First-principles data

An O atom (neighbours Zn at 1.92 Å (which has 3 O), Ga at 1.92 Å (4 O), Zn at 1.99 Å (4 O); 2.44 Å from the defect) at an O vacancy holding one H (charge +1; as H on metal; the missing O was bonded to 2 Ga and 1 Zn; nearest metals Ga at 1.8 Å, Ga at 2.1 Å, Zn at 2.7 Å, In at 3.6 Å and In at 3.9 Å) in low-density a-InGaZnO₄ model with ρ = 5.24 g·cm⁻³ was studied in HSE06 on r²SCAN geometries (remark: such values missed their lab check; a learned potential made the glass), where its ¹⁷O quadrupolar coupling constant C_Q equals 3.78 MHz and its asymmetry parameter of the nuclear quadrupole interaction equals 0.24.